We ran r2SCAN on hexagonal Al3C2N (P63mc) and found that its volume is 10.7 Å³/atom. We ran r2SCAN on triclinic Ce3EuErN5 (P-1) and found that its volume is 15.9 Å³/atom. When LuCuO3 (R3c) is calculated with r2SCAN+U, the density is 8.79 g/cm³. When tetragonal CrSe (I4/mmm) is calculated with HSE06, the magnetic moment is 0.00 μB/atom.